Calculated properties

| Crystal | System | Theory | Remark | Result |
|---|---|---|---|---|
| one Cl atom replacing one O atom in amorphous In-Ga-Zn oxide (In:Ga:Zn atomic ratio 2:1:1) | charge +1, as a chloride ion, with Cl bonded to Ga at 2.30 Å, Zn at 2.40 Å, Ga at 2.45 Å | r2SCAN | a learned potential made the glass | harmonic wavenumber of the highest localised defect vibration (host immobilised) 307 cm^-1; net Bader charge of that chlorine atom -0.64 e |
| a-In-Ga-Zn-O (In:Ga:Zn = 1:3:6) containing an F_i defect | Q = -1, fluoride ion, CN = 3, r(In–F) = 2.11 Å, r(Zn–F) = 2.16/2.26 Å | r2SCAN | a learned potential made the glass | harmonic wavenumber of the highest localised defect vibration (host immobilised) 418 cm^-1; net Bader charge of that fluorine atom -0.81 e |
| a-In-Ga-Zn-O (In:Ga:Zn = 1:2:1) containing an O_i defect | charge -2, as an oxide ion, with O bonded to Ga at 1.88 Å, Ga at 1.90 Å, Ga at 1.91 Å | r2SCAN | a learned potential made the glass | harmonic wavenumber of the highest localised defect vibration (host immobilised) 673 cm^-1; net Bader charge of that oxygen atom -1.32 e |
| one Cl atom replacing one O atom in a-InGaZnO4 at a reduced density of 5.24 g/cm³ | charge +1, as a chloride ion, with Cl bonded to Ga at 2.30 Å, Ga at 2.34 Å | r2SCAN | a learned potential made the glass | harmonic wavenumber of the highest localised defect vibration (host immobilised) 288 cm^-1; net Bader charge of that chlorine atom -0.63 e |
| substitutional Cl on the O site in amorphous Ga-Zn-O (Ga:Zn = 2:1) | charge +1, as a chloride ion, with Cl bonded to Ga at 2.27 Å, Zn at 2.30 Å | r2SCAN | a learned potential made the glass | harmonic wavenumber of the highest localised defect vibration (host immobilised) 318 cm^-1; net Bader charge of that chlorine atom -0.63 e |
| a-In-Ga-Zn-O (In:Ga:Zn = 3:2:1) containing an O_i defect | charge -2, as an oxide ion, with O bonded to Ga at 2.01 Å, In at 2.06 Å, In at 2.11 Å, Zn at 2.25 Å | r2SCAN | a learned potential made the glass | harmonic wavenumber of the highest localised defect vibration (host immobilised) 609 cm^-1; net Bader charge of that oxygen atom -1.29 e |
| interstitial F in amorphous In-Zn-O with an In/Zn atomic ratio of 1/3 | charge state -1, fluoride ion, F–Zn bond lengths 2.06 and 2.10 Å | r2SCAN | a learned potential made the glass | harmonic wavenumber of the highest localised defect vibration (host immobilised) 295 cm^-1; net Bader charge of that fluorine atom -0.81 e |
| substitutional F on the O site in amorphous Ga-Zn-O (Ga:Zn = 1:1) | charge -1, as a fluoride ion, with two electrons trapped near it, with F bonded to Zn at 2.08 Å, Zn at 2.15 Å, Zn at 2.20 Å | r2SCAN | a learned potential made the glass; the ion has left its site, so it's more like an interstitial near a neutral vacancy | harmonic wavenumber of the highest localised defect vibration (host immobilised) 316 cm^-1; net Bader charge of that fluorine atom -0.81 e |
| one Cl atom replacing one O atom in amorphous In-Ga-Zn oxide (In:Ga:Zn atomic ratio 10:1:1) | charge -1, as a chloride ion, with two electrons trapped near it, with Cl bonded to In at 2.48 Å, In at 2.63 Å, In at 2.66 Å | r2SCAN | a learned potential made the glass; in a larger cell the conduction band may take its electrons | harmonic wavenumber of the highest localised defect vibration (host immobilised) 288 cm^-1; net Bader charge of that chlorine atom -0.65 e |
| N_O in a-Ga2O3 | charge -1, as a nitride ion, with N bonded to Ga at 1.83 Å, Ga at 1.86 Å, Ga at 1.93 Å, Ga at 2.10 Å | r2SCAN | a learned potential made the glass | harmonic wavenumber of the highest localised defect vibration (host immobilised) 821 cm^-1; net Bader charge of that nitrogen atom -1.60 e |
| interstitial F in amorphous In-Zn oxide (In:Zn = 1:2) | charge -1, as a fluoride ion, with F bonded to Zn at 2.19 Å, In at 2.29 Å, Zn at 2.37 Å, In at 2.50 Å, In at 2.56 Å | r2SCAN | a learned potential made the glass | harmonic wavenumber of the highest localised defect vibration (host immobilised) 301 cm^-1; net Bader charge of that fluorine atom -0.83 e |
| F on O's site in amorphous In-Ga oxide (In:Ga = 1:1) | charge -1, as a fluoride ion, with two electrons trapped near it, with F bonded to Ga at 1.94 Å, In at 2.23 Å | r2SCAN | a learned potential made the glass; in a larger cell the conduction band may take its electrons | harmonic wavenumber of the highest localised defect vibration (host immobilised) 389 cm^-1; net Bader charge of that fluorine atom -0.81 e |
| F on O's site in amorphous In-Zn oxide (In:Zn = 5:1) | charge -1, as a fluoride ion, with two electrons trapped near it, with F bonded to In at 2.25 Å, In at 2.27 Å, In at 2.28 Å, In at 2.28 Å | r2SCAN | a learned potential made the glass; the ion has left its site, so it's more like an interstitial near a neutral vacancy; in a larger cell the conduction band may take its electrons | harmonic wavenumber of the highest localised defect vibration (host immobilised) 409 cm^-1; net Bader charge of that fluorine atom -0.81 e |
| one Cl atom replacing one O atom in amorphous In-Ga-Zn oxide (In:Ga:Zn atomic ratio 1:1:2) | charge -1, as a chloride ion, with two electrons trapped near it, with Cl bonded to Zn at 2.42 Å, Zn at 2.53 Å, In at 2.67 Å | r2SCAN | a learned potential made the glass; in a larger cell the conduction band may take its electrons | harmonic wavenumber of the highest localised defect vibration (host immobilised) 240 cm^-1; net Bader charge of that chlorine atom -0.67 e |
| substitutional F on the O site in amorphous In-Ga-O (In:Ga = 1:2) | charge state +1, fluoride ion, F–Ga bond lengths 1.86 and 2.00 Å | r2SCAN | a learned potential made the glass | harmonic wavenumber of the highest localised defect vibration (host immobilised) 496 cm^-1; net Bader charge of that fluorine atom -0.79 e |
| substitutional N on the O site in amorphous In-Zn-O (In:Zn = 1:5) | charge -1, as a nitride ion, with N bonded to Zn at 1.99 Å, Zn at 2.13 Å, In at 2.15 Å, In at 2.27 Å, In at 2.59 Å | r2SCAN | a learned potential made the glass | harmonic wavenumber of the highest localised defect vibration (host immobilised) 583 cm^-1; net Bader charge of that nitrogen atom -1.51 e |
| one Cl atom replacing one O atom in amorphous In-Ga-Zn oxide (In:Ga:Zn atomic ratio 4:1:1) | charge +1, as a chloride ion, with Cl bonded to In at 2.51 Å, In at 2.52 Å, In at 2.64 Å, In at 2.72 Å | r2SCAN | a learned potential made the glass | harmonic wavenumber of the highest localised defect vibration (host immobilised) 310 cm^-1; net Bader charge of that chlorine atom -0.65 e |
| substitutional F on the O site in amorphous In-Ga-O (In:Ga = 1:5) | charge state +1, fluoride ion, F–Ga bond lengths 1.86 and 2.11 Å | r2SCAN | a learned potential made the glass | harmonic wavenumber of the highest localised defect vibration (host immobilised) 458 cm^-1; net Bader charge of that fluorine atom -0.78 e |
| one added water molecule (whole or as two hydroxyls) in amorphous In-Ga oxide (In:Ga = 2:1) | charge 0, as two hydroxyls, with O bonded to Ga at 1.91 Å, In at 2.25 Å, and O bonded to In at 2.09 Å, In at 2.13 Å | r2SCAN | a learned potential made the glass | harmonic wavenumber of the highest localised defect vibration (host immobilised) 3596 cm^-1; mean QTAIM charge of those O atoms -1.29 e |
| one N atom replacing one O atom in amorphous In-Ga-Zn oxide (In:Ga:Zn atomic ratio 5:1:3) | net defect charge -1, nitrogen as nitride, bound to zinc at 1.97 Å and to three indium atoms at 2.08, 2.09 and 2.20 Å | r2SCAN | a learned potential made the glass | harmonic wavenumber of the highest localised defect vibration (host immobilised) 674 cm^-1; net Bader charge of that nitrogen atom -1.56 e |
| substitutional N on the O site in amorphous Ga-Zn-O (Ga:Zn = 1:2) | charge -1, as a nitride ion, with N bonded to Zn at 1.87 Å, Zn at 1.87 Å, Zn at 1.88 Å, Zn at 1.94 Å | r2SCAN | a learned potential made the glass | harmonic wavenumber of the highest localised defect vibration (host immobilised) 752 cm^-1; net Bader charge of that nitrogen atom -1.51 e |
| interstitial F in amorphous In-Zn-O with an In/Zn atomic ratio of 2/1 | charge -1, as a fluoride ion, with F bonded to In at 2.10 Å, Zn at 2.22 Å, In at 2.47 Å | r2SCAN | a learned potential made the glass | harmonic wavenumber of the highest localised defect vibration (host immobilised) 418 cm^-1; net Bader charge of that fluorine atom -0.81 e |
| F on O's site in amorphous In-Ga-Zn oxide (In:Ga:Zn = 1:3:2) | charge +1, as a fluoride ion, with F bonded to Zn at 1.94 Å, In at 2.29 Å | r2SCAN | a learned potential made the glass | harmonic wavenumber of the highest localised defect vibration (host immobilised) 390 cm^-1; net Bader charge of that fluorine atom -0.78 e |
| F on O's site in amorphous Ga-Zn oxide (Ga:Zn = 1:5) | charge +1, as a fluoride ion, with F bonded to Ga at 1.93 Å, Ga at 1.96 Å, Zn at 2.15 Å | r2SCAN | a learned potential made the glass; a lower form of another sort isn't counted | harmonic wavenumber of the highest localised defect vibration (host immobilised) 426 cm^-1; net Bader charge of that fluorine atom -0.79 e |